First-principles data

| formula | space group | case | method | ε(0/+) − E_v [eV] | E_c − ε(0/+) [eV] |
|---|---|---|---|---|---|
| cubic Ni1 Sb1 Y1 | F-43m, #216 | substitutional Te on the Sb site (Te_{Sb}) | r²SCAN with HSE06 band edges | 0.41 | 0.03 |